Simulation summary

- HgZn2F6 (Pbcn): r²SCAN+rVV10 theoretical density 6.69 g cm⁻³, signed distance to the hull of all other phases (positive above) 15 meV atom⁻¹, E_coh per atom 3.30 eV/atom
- SiO₂ with the AFI framework at 250 K and 1 bar, unary CF₄ adsorption: PBE-D4 −ΔH_ads 25.4 kJ/mol, activation barrier for intracrystalline diffusion 1.04 RT
- Sr₂MnNbO₆ (strontium manganese niobium oxide) (I4/m): r²SCAN computed minimum vertical gap between the valence and conduction bands 0.79 eV
- ScAlCO (P63mc), gap: HSE06, wavelength: 589, thickness: 500: r²SCAN+rVV10 computed EP at the smallest direct gap 0.38 eV
- intermetallic BaLa₃Ga₅Al (Amm2): r²SCAN E_coh per atom 3.82 eV/atom, density of states at the Fermi level 0.514 per eV per atom
- LiMgTa₄O₁₂ (lithium magnesium tantalum oxide) (Cmmm), (010) slab: r²SCAN surface energy per unit area 0.9 J/m^2
- HfGeTe (P4/nmm): r²SCAN ΔHf -0.8 eV/atom
- beryllium-doped AlSb with a dopant concentration of 10^20.4 cm⁻³, grown at 850 °C and anion share 0.65: r²SCAN log10 of the hole concentration in cm⁻³ 20.40, acceptor ionization energy 0.0293 eV, supersaturation (μ − μ_sat) 0.212 eV